With r2SCAN, we obtain for interstitial nitrogen in an m-HfO2(010) stack contacted on both sides by TiN(001) electrodes (2.1 Å from the terminating plane of the electrode at interface 1, density per area 9.4×10¹³ cm⁻²) (remark: one site in one model; the defect moves or rebonds away from this site; includes a wider rearrangement of the stack; only its sign was checked against measurements) a shift of the electron barrier (positive if the effective work function rises) of 0.52 eV.
Calculations on H on O's site in a stack of monoclinic ZrO2(010) between TiN(001) electrodes (site coordinated to 1 Ti and 2 Zr, 1.8 Å from the electrode's surface plane at interface 1, 9.2×10¹³ cm⁻²) with LAK (remark: one site in one model; the oxide holds a little charge at the Fermi level; only its sign was checked against measurements) yield a shift of the electron barrier (positive if the effective work function rises) of -0.05 eV.
Calculations on the O_C substitutional defect in the Ti3AlC(001)/m-HfO2(001)/Ti3AlC(001) heterostructure (in the electrode, 2.1 Å from interface 1, coordinated by 6 Ti, 7.5×10¹³ cm⁻²) with LAK (remark: one site in one model; only its sign was checked against measurements) yield a shift of the electron barrier (positive if the effective work function rises) of 0.03 eV.
Calculations on O on N's site in a stack of orthorhombic Hf0.5Zr0.5O2 between TiN(111) electrodes with 5.6 more O per nm² (in the electrode, 1.1 Å from interface 1, coordinated by 6 Ti, 6.3×10¹³ cm⁻²) with PBEsol (remark: one site in one model; the oxide holds a little charge at the Fermi level; only its sign was checked against measurements) yield a shift of the electron barrier (positive if the effective work function rises) of 0.00 eV.
Calculations on O on N's site in a stack of amorphous HfO2 between TaN(001) electrodes (in the electrode, 4.5 Å from interface 1, coordinated by 6 Ta, 8.0×10¹³ cm⁻²) with r2SCAN (remark: one site in one model; only its sign was checked against measurements) yield a shift of the electron barrier (positive if the effective work function rises) of 0.02 eV.
Calculations on a vacancy on an O site in an Mo(110)/a-Al2O3/Mo(110) stack enriched by 6.2 O atoms per square nanometre (site coordinated to 1 Al and 3 Mo, 1.2 Å from the electrode's surface plane at interface 2, 8.9×10¹³ cm⁻²) with LAK (remark: one site in one model; only its sign was checked against measurements) yield a shift of the electron barrier (positive if the effective work function rises) of -0.05 eV.
With HSE06, we obtain for F on O's site in a stack of orthorhombic Hf0.5Zr0.5O2 between W(001) electrodes with 6.0 more O per nm² (1.9 Å from the electrode's outer plane at interface 2, at a site bonded to 1 Hf + 2 W, 7.5×10¹³ per cm²) (remark: one site in one model; only its sign was checked against measurements) a shift of the electron barrier (positive if the effective work function rises) of -0.06 eV.